We ran r2SCAN on HSE06 geometries on a defect pair of interstitial hydrogen and silicon-site carbon in β-silicon nitride (charge 0, spin 1/2, about Cs symmetry, nucleus: Si with 4 N at 1.72 to 1.80 Å, 2.93 Å from the atom with the most spin, mean of 2 alike) (remark: this charge is never the stable one; the isotropic part lacks core polarization) and found that its isotropic hyperfine interaction with the ²⁹Si nucleus is -41.9 MHz and its axial spin-dipolar term b of the ²⁹Si A-tensor (A∥ = a_iso + 2b) is -3.08 MHz. When the reaction Al(acac)(CH3)* → Al(CH3)* + acac* on Cu(111) (acac: acetylacetonate) is calculated with rev-vdW-DF2 (remark: this method missed its lab check), the reaction barrier measured from the adsorbed reactant is 1.98 eV. We ran r2SCAN on zirconium-site magnesium in baddeleyite (zirconium dioxide) (remark: this charge state isn't settled) and found that its Mg–O nearest-neighbour bond length for charge +1 is 2.03 angstrom and its magnesium displacement from the lattice site in the +1 charge state is 0.43 angstrom. We ran transition-state theory on optB88-vdW//r2SCAN+rVV10 on the reaction MoOCl4 → MoOCl3* + Cl* at a full inhibitor layer of butylphosphonic acid (bound by BuPO3H2 → PC4H10O3* + ½ H2; 5.6 per nm²) on pristine (100) surface of TiN (at a gas pressure of 10 Pa, in a 1.78 nm² simulation cell) (remark: not checked against measurements; a surface atom is drawn up, over an unknown barrier; each molecule is taken to wait as the bound ion; from a constrained structure, not a true saddle; its electronic state is in doubt; the adsorbed precursor is ionized, so this holds only at about one per cell; with estimated vibrations) and found that its Arrhenius activation energy at 400 °C, relative to the adsorbed state is 6.21 eV and its log10 of the forward rate constant from the adsorbed state (s⁻¹) at 400 °C is -35.6. When an In atom (bonded to 6 O; 2.87 Å from the defect) at interstitial H (charge +1; as a hydroxyl; nearest metals In at 2.7 Å, Ga at 2.7 Å, In at 2.7 Å, In at 2.8 Å and In at 2.9 Å) in amorphous In-Ga-Zn oxide (In:Ga:Zn = 4:1:1) is calculated with r2SCAN (remark: such values missed their lab check, which had only other elements; a learned potential made the glass), the C_Q(¹¹⁵In) is 167 MHz and the EFG tensor asymmetry is 0.40. We ran PBE0-D3(BJ) on the gas-phase reaction HfCl3(OiPr) → HfCl3(OH) + propene (remark: not checked against measurements) and found that its H_TS − H_reactants at 298 K, single step is 231.4 kJ/mol and its entropy change from reactants to transition state at 298 K and 1 bar, one step is 3 J/(mol K). We ran HSE06 on a missing oxygen atom near the interface of o-Hf0.5Zr0.5O2(100) on a-SiO2 (in o-Hf0.5Zr0.5O2, 0.7 Å away from interface 1) (remark: one site in one model; shallow levels aren't counted) and found that its stable charge state with the Fermi level at the VBM of orthorhombic Hf0.5Zr0.5O2 is 2 e and its stable charge q for E_F at the CBM of orthorhombic Hf0.5Zr0.5O2 is 0.00 e. We ran r2SCAN+rVV10 on the band of the Si-C stretch of CH3 bonded to Si (mixed with the motion of the slab's own bonds; 8 modes per cell) on α-cristobalite SiO2(101) with 4.9 Si-CH3 per nm² (1.6 nm² cell) (remark: such values missed their lab check in r2SCAN+rVV10; less sure, as it couples to atoms that were held) and found that its lowest harmonic normal-mode frequency within the band is 763 cm⁻¹, its highest harmonic normal-mode frequency within the band is 787 cm⁻¹, its ω_harm for an E-field along the surface normal is 786 cm⁻¹ and its IR frequency in the harmonic approximation, with the E-field along the surface is 765 cm⁻¹. When a Ge dangling bond (backed by two Ge and one O) near the interface of SiO2 on Ge(001) (0.6 Å into the Ge from interface 1, total charge 0, reaction: Ge• + H2O → Ge-OH + H) is calculated with r2SCAN (remark: one path at one site in one model; the bonds that change differ from those named; the released atom ends up bonded, not free; the reactants have a lower arrangement; only H's modes are counted; not checked against measurements), the forward-barrier shift from zero-point motion with hydrogen is -0.207 eV, the ΔZPE of the forward barrier for D is -0.147 eV, the ZPE correction to the reverse activation energy (H) is -0.084 eV, the ΔE_ZPE,rev (D) is -0.059 eV, the ZPE correction to the reaction energy (H) is -0.123 eV and the zero-point vibrational energy (ZPVE) correction to the energy of reaction, deuterium case is -0.087 eV. When RuF2(NH2) → RuF2 + NH2 (gas phase) is calculated with ωB97M-V//ωB97X-D3(BJ) (remark: not checked against measurements; a ground state's spin is unsure), the D_0 is 2.14 eV. When a free-standing θ-Al2O3(001) slab (C2/m) with 6 cation layers (indexed on a 11.8 × 2.9 × 5.6 Å cell, 2×1 cell, with 2 × (O replaced by NH) on each face per 34 Å² cell) is calculated with r2SCAN+rVV10 (remark: not checked against measurements; sensitive to the arrangement of H; the k-mesh can miss a band edge), the electron affinity from the bulk CBM, averaged over both surfaces is 1.32 eV. We ran PBEsol ΔSCF on r2SCAN+rVV10 geometries on an F atom (in F5W; bonded to W; accepting an H bond from O; one of 4 alike) of the adsorbed product of the step O-H* + WF6 → O-WF5* + HF on non-crystalline InGaZnO4 carrying 6.9 OH per nm² of surface (surface coverage 0.86 nm⁻²) (remark: not checked against measurements; one small patch, and a learned potential made the glass; the surface is metastable, as it has a lower form; the product may have lower forms) and found that its F 1s core-level shift with respect to W-bound F in gaseous WF6 is -3.48 eV. We ran PBE0-D3(BJ)//ωB97X-D3(BJ) on gaseous NFCl⁻ (triplet, in loosely held pieces, anion of: chlorofluoronitrogen) (remark: a ground state's spin is unsure) and found that its singlet–triplet electronic energy gap (E_S − E_T) is 0.24 eV. When the reaction Cl(g) → Cl(surface) on GaAs(110) + 11.8 Cl/nm² (adsorbed on the bare surface) (cell area 1.35 nm²) is calculated with HSE06//r2SCAN+rVV10 (remark: r2SCAN+rVV10 missed its lab check on metals; a rebuilt layer, which a real surface needn't reach), the avg. reaction energy, zero to current coverage is -2.73 eV. When bis(ethylcyclopentadienyl)ruthenium adsorbed on a full inhibitor layer of acetic acid (bound by AcOH → C2H3O2* + ½ H2; 7.6 per nm²), less one molecule per cell, on bare ruthenium(0001) (supercell area of 1.57 nm²) is calculated with r2SCAN+rVV10, the minimum interatomic distance between C of the adsorbed molecule and H of the inhibitor layer is 2.59 angstrom, the elevation of the precursor's Ru above the highest non-hydrogen atom of the undisturbed layer is 3.4 angstrom and the Bader charge of the adsorbate is 0.01 e. When interstitial oxygen in monoclinic hafnia (space group P21/c, #14) (total magnetic moment 1 μB for q = -1 and 0 μB for q = -2) is calculated with HISS (remark: one charge is never the lowest (negative U); this method missed its lab check), the (−/2−) double acceptor level above the valence band is 2.63 eV and the (−/2−) double acceptor level below the conduction band is 3.95 eV. When CH3NCH2/Ti5Si3(0001) with mixed Si/Ti termination is calculated with rev-vdW-DF2 (remark: the program warned about an electronic state), the change in zero-point vibrational energy (ZPVE) upon adsorption is 0.01 eV, the net QTAIM charge on the adsorbate is -1.21 e, the Δφ on adsorption at 1.44 nm² per adsorbate is -0.52 eV and the harmonic ν_max of the adsorbate is 2985 cm⁻¹. When the reaction OH* + BuSH → SBu* + H2O (BuSH = butanethiol) on GaN(0001), with OH on three in four of the top Ga atoms and H2O on the rest (1.05 nm² cell) is calculated with rev-vdW-DF2//r2SCAN+rVV10 (remark: not checked against measurements; other bonds change too; the polar slab has an unscreened field; the slab has a lower form), the final-state energy with products adsorbed, relative to reactants at infinite separation is -0.57 eV, the reaction energy between isolated reactants and isolated products is -0.07 eV and the byproduct desorption energy, E_des is 0.50 eV. We ran r2SCAN on N at the Σ9 (114)[1-10] symmetric tilt grain boundary in bcc Mo (one solute atom per 0.84 nm²) (remark: not checked against measurements) and found that its E_seg^FS (interstitial site in bulk Mo → most stable site on either fracture surface, negative = bound) is -2.93 eV. We ran r2SCAN+rVV10 on Ta3Ir surface alloy on Ta(110), confined to the top layer (remark: the added element's arrangement is assumed) and found that its Ir d-band center relative to E_F, topmost layer is -2.01 eV and its Ta d-band center relative to E_F, topmost layer is 1.05 eV. When the sulfur adatom on graphene is calculated with r2SCAN+rVV10 (remark: not checked against measurements), the adsorption energy relative to the free atom (negative = bound) is -0.535 eV. We ran r2SCAN+rVV10 on SiMe3Cl adsorbed on 4H-SiC(0001), with one H on each top Si atom (coverage 1.02 × 10¹⁴ cm⁻², molecular state) and found that its substrate deformation energy E_def,sub is 0.00 eV, its adsorbate strain energy (distortion/interaction analysis) is 0.00 eV, its interaction energy of the strained adsorbate and surface in the distortion/interaction analysis is -0.27 eV and its adsorption energy contribution from nonlocal vdW correlation is -0.24 eV. When H migration by the interstitial mechanism in W (space group Pm-3n) is calculated with r2SCAN+rVV10 on rescaled r2SCAN geometries (remark: the same calculation in r2SCAN missed its lab check on activation energies), the activation barrier for 3D migration neglecting zero-point vibrational energy is 0.29 eV and the 3D diffusion barrier with r2SCAN zero-point correction is 0.28 eV. When a monolayer of SnS2 stacked on an identically oriented ZrS2 monolayer in the AbC AbC arrangement (stacking sequence read from the bottom up, capital letters denote anions, lattice-matched by strain) is calculated with rev-vdW-DF2 (remark: not checked against measurements; sensitive to the choice of valence shells), the spacing of the atomic planes bounding the van der Waals gap is 2.910 angstrom.